DFT results

intermetallic Mg2PtGa6 (space group C2/m, no. 12) by r2SCAN meta-GGA => calculated band gap 0.0 eV
Nd4Zr3O12 (neodymium zirconium oxide) (space group P-1, no. 2) by r2SCAN meta-GGA => electron effective mass 1.80 m_e